DFT results

compound; symmetry; system; theory; remark; result
InSb; -; (1 1 0)-oriented surface, 11.5 Å film; r2SCAN+rVV10; doubtful: it includes the strain energy of another functional's geometry; surface energy per unit area 0.6 J/m^2
GaAlN2; P3m1; (11-20) surface, 7.9 Å film; RPBE; -; calculated bandgap 2.3 eV
SrCuO2; Cmcm; (001) surface, 3.9 Å film; DFT-PBEsol; -; electron affinity χ 3.8 eV
orthorhombic ordered NbAs0.5P0.5; Imm2, No. 44; (1 0 0)-oriented surface, 10.2 Å film; DFT-r2SCAN; -; workfunction 4.7 eV
orthorhombic Al3CoRhRu; Amm2, No. 38; -; DFT (LDA); -; density of electronic states g(E) within roughly 0.2 eV on either side of the Fermi level 0.283 states/eV per atom
orthorhombic ordered Zr0.5Ti0.5O2; Pmc21, No. 26; Vac_{O}^{0} center (next to 2 Zr), 24-atom cell, from the pure elements; MACE-MPA-0 (machine-learned potential); doubtful; ΔEf 5.9 eV
rhombohedral CrCl3; R-3; sheet, 1 layer; DFT (LDA); -; highest spin magnetic moment among all atomic sites 2.876 μB
L10 AuPd; P4/mmm, No. 123; (1 1 0)-oriented surface, 8.0 Å film; DFT-PBEsol; -; surface energy per unit area 1.6 J/m^2